Calculated properties

CeFeCoP₂ in #119
functional: r²SCAN
largest atomic moment: 1.42 μB
magnetisation: 0.18 T
size of the spin polarisation at Fermi level: 18 %

AgMnO₂ in #12
functional: r2SCAN+U+rVV10
largest atomic moment: 3.34 μB
magnetisation: 0.00 T
lead of parallel spins over the best other order: -32 meV per magnetic atom

V₂F₅ in #15
functional: r2SCAN+U+rVV10
remark: the magnetic order is undecided
largest atomic moment: 1.90 μB
magnetisation: 0.70 T
size of the spin polarisation at Fermi level: 100 %
lead of parallel spins over the best other order: 3 meV per magnetic atom

SrEuPt₂ in #63
functional: r²SCAN
largest atomic moment: 6.69 μB
magnetisation: 0.00 T
size of the spin polarisation at Fermi level: 0.0 %
lead of parallel spins over the best other order: -2 meV per magnetic atom

CsMnBr4 in R-3
functional: r2SCAN+U
largest atomic moment: 4.01 μB
magnetisation: 0.22 T
lead of parallel spins over the best other order: 66 meV per magnetic atom

TiCuAl in #63
functional: r²SCAN
largest atomic moment: 0.96 μB
magnetisation: 0.35 T
size of the spin polarisation at Fermi level: 12 %
lead of parallel spins over the best other order: 34 meV per magnetic atom

CsTiI3 in C2/m
functional: r2SCAN+U
remark: the magnetic order is undecided
largest atomic moment: 1.73 μB
magnetisation: 0.00 T
lead of parallel spins over the best other order: 0.0 meV per magnetic atom

CsFeSiO4 in Pna21
functional: r²SCAN
largest atomic moment: 3.70 μB
magnetisation: 0.00 T
lead of parallel spins over the best other order: -21 meV per magnetic atom

Nb₄MoFeB₂ in #140
functional: r²SCAN
largest atomic moment: 1.89 μB
magnetisation: 0.00 T
size of the spin polarisation at Fermi level: 0.0 %
lead of parallel spins over the best other order: -26 meV per magnetic atom

KCoO₂ in #4
functional: r2SCAN+U
largest atomic moment: 2.70 μB
magnetisation: 0.00 T
lead of parallel spins over the best other order: -181.5 meV per magnetic atom

Mn₂NBr in #166
functional: r2SCAN+rVV10
largest atomic moment: 3.87 μB
magnetisation: 0.00 T
lead of parallel spins over the best other order: -404.9 meV per magnetic atom

K3Mn2CrO6 in C2/m
functional: r2SCAN+U+rVV10
largest atomic moment: 3.36 μB
magnetisation: 0.00 T
lead of parallel spins over the best other order: -26 meV per magnetic atom